Formula & System & Method & Calculated Eg [eV] \\
\hline
WS₂ & nanosheet & SCAN & 1.9 \\